{"compound": "TaHI4 adsorbed on Al-terminated Al3Ta(110)", "method": "rev-vdW-DF2", "shortest bond from adsorbate Ta to surface Al [Å]": 2.65, "shortest bond from adsorbate Ta to surface Ta [Å]": 2.88, "shortest bond from adsorbate H to surface Ta [Å]": 1.85, "shortest bond from adsorbate I to surface Al [Å]": 2.70, "Ta-H bond length within the adsorbate [Å]": 1.88, "longest Ta-I bond length within the adsorbate [Å]": 3.12}